Compound, Space group, Functional, Density [g/cm³], Energy above competing phases [meV/atom], Cohesive energy [eV/atom], States at Fermi level [per eV per atom]
PtGa5, I4/mcm, DFT (r2SCAN), 8.78, 25, 3.61, 0.13